With RPBE//r²SCAN+rVV10, we obtain for the etch step (*O)3SiF + PF5(g) → (*O)2SiF2 + *OPF4 (PF5 breaking the Si-O back bond) on a-SiO2 with 4.1 surface OH sites per nm² (at the Si that starts bonded to F at 1.58, O at 1.60, O at 1.61 and O at 1.63 Å, whose 1.60 Å bond breaks, 1.45 nm² cell) (remark: not checked against measurements; one patch of a glass that a learned potential made; one site of one small amorphous model; the reference surface relaxed to a lower form; the surface is metastable, as it has a lower form) an adsorption energy before reaction (negative if bound) of 0.24 eV, a reaction energy (from the separated reactants to the product) of 1.09 eV and a reaction energy (from the separated reactants to the product, at the best site found) of -0.63 eV.